First-principles data

Within DFT-LDA, rutile vanadium(IV) oxide (space group P42/mnm, no. 136) ([110] axis strained uniaxially by -1.5%) is found to have a density of states within about 0.2 eV of the Fermi energy of 0.562 states/eV per atom, a spin polarization near the Fermi level of 77.16 % and a maximum spin magnetic moment on a single atom of 0.969 Bohr magnetons.

Sc2FeVO6 (space group R3, no. 146) ((0001) in-plane biaxial strain of -1.6%) was studied in DFT (PBEsol) (remark: doubtful), where its density of states within about 0.2 eV of the Fermi energy equals 0.371 states/eV per atom, its spin polarization near the Fermi level equals -100 %, its maximum spin magnetic moment on a single atom equals 3.418 Bohr magnetons, its E_strained − E_unstrained equals 6.104 meV per atom and its average in-plane normal stress (+ tensile, − compressive) equals -5.916 GPa.

Ta2WSiC4 (space group P3m1, no. 156) ((0001) in-plane biaxial strain of +1.5%) was studied in MS-PBEl, where its density of states within about 0.2 eV of the Fermi energy equals 0.483 states/eV per atom.

AuPTe (space group Cm) (+2.4% uniaxial strain along [010]) was studied in hybrid DFT (HSE06), where its density of states within about 0.2 eV of the Fermi energy equals 0.211 states/eV per atom.

Within DFT-LDA, B2 ruthenium monoaluminide (space group Pm-3m, no. 221) ((110) in-plane biaxial strain of -1.6%) is found to have a density of states within about 0.2 eV of the Fermi energy of 0.726 states/eV per atom, an average electron speed at the Fermi level of 5.955 10⁵ m/s, an E_strained − E_unstrained of 9.813 meV per atom and an average in-plane normal stress (+ tensile, − compressive) of -7.748 GPa.

Within DFT (r2SCAN), Fe2Pd2Ni5 (space group C2/m, no. 12) ((010) in-plane biaxial strain of -1.5%) is found to have a density of states within about 0.2 eV of the Fermi energy of 0.652 states/eV per atom, a spin polarization near the Fermi level of -59.76 %, a maximum spin magnetic moment on a single atom of 3.220 Bohr magnetons, an E_strained − E_unstrained of 3.430 meV per atom and an average in-plane normal stress (+ tensile, − compressive) of -3.147 GPa.

Within DFT (r2SCAN), Sc3SnO (space group Pm-3m, no. 221) is found to have a density of states within about 0.2 eV of the Fermi energy of 0.954 states/eV per atom.

A sheet of ZrSnSe4 (+0.5% biaxial strain in its plane) was studied in r2SCAN+rVV10, where its density of states within about 0.2 eV of the Fermi energy equals 0.126 states/eV per atom.

Co2Pt5Ni3 (space group C2/m, no. 12) ((001) in-plane biaxial strain of +0.8%) was studied in DFT (r2SCAN), where its density of states within about 0.2 eV of the Fermi energy equals 0.860 states/eV per atom, its spin polarization near the Fermi level equals -62.16 % and its maximum spin magnetic moment on a single atom equals 2.171 Bohr magnetons.

Within DFT (PBEsol), CoTiN2 (space group P3m1) is found to have a density of states within about 0.2 eV of the Fermi energy of 0.508 states/eV per atom, an average electron speed at the Fermi level of 3.042 10⁵ m/s, a Voigt–Reuss–Hill shear modulus of 99.74 GPa, an E_Hill of 265.7 GPa, a C11 of 429.1 GPa and a C12 of 186.7 GPa.

Within DFT (r2SCAN), Ru5Co3 (space group Im-3m, no. 229) is found to have a density of states within about 0.2 eV of the Fermi energy of 0.837 states/eV per atom, a spin polarization near the Fermi level of -26.69 % and a maximum spin magnetic moment on a single atom of 2.302 Bohr magnetons.

Au2AgIn (space group I4/mmm, no. 139) was studied in DFT (PBEsol), where its density of states within about 0.2 eV of the Fermi energy equals 0.313 states/eV per atom, its average electron speed at the Fermi level equals 11.82 10⁵ m/s, its Voigt–Reuss–Hill shear modulus equals 22.21 GPa, its E_Hill equals 62.96 GPa, its C11 equals 147.5 GPa and its C12 equals 109.1 GPa.

AgInSn (space group C2/m, no. 12) was studied in r2SCAN+SOC, where its density of states within about 0.2 eV of the Fermi energy equals 0.438 states/eV per atom.

VTiNbS6 (space group Cm, no. 8) ([010] axis strained uniaxially by -1.5%) was studied in DFT-LDA, where its density of states within about 0.2 eV of the Fermi energy equals 0.901 states/eV per atom and its maximum spin magnetic moment on a single atom equals 0.000 Bohr magnetons.

Within hybrid DFT (HSE06), Lu2ZnSi2 (space group Immm) is found to have a density of states within about 0.2 eV of the Fermi energy of 0.467 states/eV per atom, a Voigt–Reuss–Hill shear modulus of 64.48 GPa, an E_Hill of 156.9 GPa, a ν_H of 0.216, a polycrystalline longitudinal sound velocity of 4.676 km s⁻¹ and a v_t (polycrystal) of 2.813 km s⁻¹.

Within DFT (r2SCAN), Ti2CrIr2CuGa2 (space group P-4m2, no. 115) is found to have a density of states within about 0.2 eV of the Fermi energy of 0.425 states/eV per atom, a spin polarization near the Fermi level of -26.11 % and a maximum spin magnetic moment on a single atom of 2.239 Bohr magnetons.

Hf3B4 (space group Immm, no. 71) (pressurized to 10 GPa) was studied in v2-sregTM (remark: doubtful: the average over energy may be far from the value at the Fermi level itself, and can even change the other way), where its density of states within about 0.2 eV of the Fermi energy equals 0.360 states/eV per atom.

Within DFT (r2SCAN), Sc4Ga2O (space group I4/mmm, no. 139) (remark: doubtful: the average over energy may be far from the value at the Fermi level itself, and can even change the other way) is found to have a density of states within about 0.2 eV of the Fermi energy of 0.409 states/eV per atom.

Within DFT (PBEsol), Mn2MoN (space group R3m) is found to have a density of states within about 0.2 eV of the Fermi energy of 1.031 states/eV per atom, an average electron speed at the Fermi level of 2.574 10⁵ m/s, a spin polarization near the Fermi level of -7.67 % and a maximum spin magnetic moment on a single atom of 1.010 Bohr magnetons.

Within TASK, RuO2 (space group P42/mnm) (+4.5% shear strain between [110] and [001]) is found to have a density of states within about 0.2 eV of the Fermi energy of 0.515 states/eV per atom.

CeSn (space group I41/amd, no. 141) was studied in hybrid DFT (HSE06) (remark: doubtful: the run may have ended in a false, metastable or unconverged electronic or spin state), where its density of states within about 0.2 eV of the Fermi energy equals 1.215 states/eV per atom, its spin polarization near the Fermi level equals 59.80 % and its maximum spin magnetic moment on a single atom equals 0.994 Bohr magnetons.

Nb7Cr (space group I4/mmm, no. 139) was studied in DFT (PBEsol), where its density of states within about 0.2 eV of the Fermi energy equals 1.303 states/eV per atom, its Voigt–Reuss–Hill shear modulus equals 26.01 GPa, its E_Hill equals 74.58 GPa, its C11 equals 221.5 GPa, its C12 equals 199.7 GPa and its C13 equals 143.7 GPa.

Ta7Mo (space group R-3m, no. 166) was studied in revTPSS, where its density of states within about 0.2 eV of the Fermi energy equals 1.134 states/eV per atom.

MnAc2O4 (space group I4/mmm, no. 139) was studied in DFT (PBEsol), where its density of states within about 0.2 eV of the Fermi energy equals 0.346 states/eV per atom, its spin polarization near the Fermi level equals -56.57 %, its Voigt–Reuss–Hill shear modulus equals 63.19 GPa, its E_Hill equals 164.0 GPa, its C11 equals 239.8 GPa and its C12 equals 46.40 GPa.